First-principles data

1. Cs2RbAlCl6 [Fm-3m]: r2SCAN+rVV10 electron density-of-states effective mass 0.41 m_e, effective density of states for electrons at T = 300 K 6.6e+18 per cm³, ΔE to next CB 0.89 eV, m_h 3.7 m_e, DOS effective mass m*_DOS (holes) 12 m_e, valence-band effective DOS at 300 K 1e+21 per cm³
2. RbLiPuO3 [P21/m]: r2SCAN+U ΔE_f -2.66 eV/atom
3. Yb(IO3)3·2H2O [P-1]: r2SCAN+rVV10 NN H–O separation 0.97 angstrom, NN I–O separation 1.80 angstrom, NN Yb–O separation 2.30 angstrom
4. (C4H10O2N)Cl·H2O [P1]: r2SCAN+rVV10 energy separation ΔE to the next valence band 0.09 eV
5. Y6P5Br [#12]: DFT-r2SCAN ΔE_f -1.86 eV/atom
6. HfCuZn4 [#123]: DFT-r2SCAN electronic density of states at the Fermi level N(E_F) 0.34 per eV per atom
7. olivine-type LiCoAsO4: r2SCAN+U shear modulus G 48.1 GPa, E 123 GPa, Poisson ratio (ν) 0.28, crystallographic density D_x 4.45 g/cm^3, bulk modulus B 93.1 GPa, universal anisotropic index 0.27
8. La3PSe6 [Cmc21]: r2SCAN+rVV10 mean La Bader volume 22.5 Å³, mean P Bader volume 22.2 Å³, mean Se Bader volume 35.3 Å³
9. La4SnSbTe2 [P2/m]: r2SCAN+rVV10 NN La–Sn separation 3.20 angstrom, NN La–Sb separation 3.22 angstrom, NN La–Te separation 3.29 angstrom
10. SrPtZnAl [#160]: DFT-r2SCAN electronic density of states at the Fermi level N(E_F) 0.36 per eV per atom
11. Nb6MnAs2 [#189]: DFT-r2SCAN mean Bader effective charge Q_B of Nb 0.67 e, mean Bader effective charge Q_B of Mn -1.07 e, mean Bader effective charge Q_B of As -1.47 e
12. ZrTi2H4 [#227]: DFT-r2SCAN electronic density of states at the Fermi level N(E_F) 0.050 per eV per atom
13. Am2SnS5 [#55]: DFT-r2SCAN saturation magnetic polarisation J_s 0.82 T, Fermi-level spin polarization 100 %
14. La7MnBr12 [P-1]: r2SCAN+rVV10 ΔE_f -1.82 eV/atom
15. Sr2Au2In3 [#12]: DFT-r2SCAN EFG tensor eigenvalue V_zz for Sr -3.51 ×10²¹ V/m², EFG asymmetry (Sr) 0.97, size of the Sr NMR quadrupolar coupling C_Q 25.9 MHz, Sr NQR frequency ν_NQR (highest line) 3.96 MHz
16. Rb2Mn2C12O12·2H2O [#14]: r2SCAN+rVV10 net magnetic moment μ 0.00 μB per atom
17. BaB2C2 [I4/mcm]: DFT-r2SCAN K_0 127 GPa
18. PbFe2Cl8 [#12]: r2SCAN+U+rVV10 NN Fe–Cl separation 2.17 angstrom, NN Pb–Cl separation 2.87 angstrom
19. CoAu2Sn4 [#12]: DFT-r2SCAN mean Bader effective charge Q_B of Co -0.28 e, mean Bader effective charge Q_B of Au -0.87 e, mean Bader effective charge Q_B of Sn 0.50 e
20. MoNi3Pt [#2]: DFT-r2SCAN saturation magnetic polarisation J_s 0.20 T, Fermi-level spin polarization -38 %
21. Zr6AlC4 [Cmcm]: DFT-r2SCAN average volume per atom 15.4 Å3/atom
22. Fe3Ni3Al2 [#47]: DFT-r2SCAN mean Fe Bader volume 12.2 Å³, mean Ni Bader volume 14.9 Å³, mean Al Bader volume 6.1 Å³
23. La4IrTe2Se [#10]: r2SCAN+rVV10 EFG tensor eigenvalue V_zz for Se 0.81 ×10²¹ V/m², EFG asymmetry (Se) 0.40
24. Ba2PdGe6 [#164]: DFT-r2SCAN real part of the dielectric constant at a wavelength of 633 nm 1.6, imaginary permittivity ε″ at 633 nm 19
25. SrNi4B4 [#86]: DFT-r2SCAN ρ × λ (worst axis) 16.9 ×10⁻¹⁶ Ω m²
26. CsNa2TiCl6 [#1]: r2SCAN+U+rVV10 net magnetic moment μ 0.10 μB per atom
27. YbGeBr4 [#10]: DFT-HSE06 calculated band-gap energy 1.98 eV
28. Rb6AgF8 [P-1]: DFT-r2SCAN ΔE_f -2.56 eV/atom
29. NaAgInCl6 [P312]: r2SCAN+rVV10 saturation magnetic polarisation J_s 0.053 T, Fermi-level spin polarization -100 %
30. K2Co(OH)6 [#148]: r2SCAN+U in-plane electron effective mass m*_ab 39 m_e
31. SrO2 [C2/c]: r2SCAN shifted to the HSE06 gap refractive index at 589 nm nearly normal to the bc plane 1.66, RI at 589 nm (along b) 1.70, index of refraction at 589 nm for light polarized 5° from the c-axis 1.84
32. C22H14O3 [#2]: r2SCAN+rVV10 shifted to the HSE06 gap refractive index in the long-wavelength limit 1.85, ε_inf 3.42, real refractive index (589 nm) 1.93, double refraction at long wavelengths 0.181, 589 nm birefringence 0.231, Abbe value 14